MoSiC2 in P-4m2 was studied in PBE, where its lowest optical phonon frequency at Γ (imaginary shown as negative) equals 197.7 cm-1.
Rb3Ta2NbO9 in P-3m1 was studied in HSE06@PBE, where its calculated Eg^dir equals 3.821 eV.
Within PBE, Fe3CoPt3Ni5 in Pmmm (applied [001]–[100] shear of +2.25%) is found to have a density of states N(E) averaged over approximately EF ± 0.4 eV of 0.889 states/eV per atom, a spin polarisation in the vicinity of the Fermi level of -50.85 % and a maximum spin magnetic moment on a single atom of 2.969 μB.
Within WC, Sb4P3I3 in Pm (at 1 GPa) is found to have a calculated bandgap energy of 0.0 eV.
Within LDA, Al3GaO6 in Cm (under biaxial strain of -4.5% in the (010) plane, other dimensions fixed) (remark: doubtful) is found to have a directional harmonic mean hole mass ⟨1/mh*⟩⁻¹ of 3.162 m0.
Within PET-OMat-S (machine-learned potential), LaPbAlNbO6 in F-43m (+1% biaxial strain in the (111) plane) is found to have an average volume per atom of 13 Å^3/atom.
Within PBEsol, MnZnC2O6 in R-3 is found to have an average electron effective mass of 1.64 m0.
SiSn in Pmma (-2% strain applied along the [010] axis) was studied in LDA, where its strain energy equals 3.423 meV/atom and its stress along the uniaxial loading direction (positive for tension) equals -2.107 GPa.
Within PBEsol, B4P2AsSb in Cm (remark: doubtful) is found to have a static dielectric constant of 10.
Zr2SiGe in C2/m was studied in r2SCAN, where its average volume per atom equals 19 Å^3/atom.
Within rigid-ion Morse (force field), cubic strontium titanate (under biaxial strain of -3.6% in the (110) plane) is found to have a strain energy of 37.63 meV/atom and an average of the two in-plane principal stresses (tension taken as positive) of -14.65 GPa.
H4MnO2Br2 in C2/m (+1% strain applied along the [010] axis) was studied in r2SCAN (remark: not the ground state), where its maximum distance from O to its first-shell neighbors equals 0.976 Å and its average transverse strain equals -0.256 %.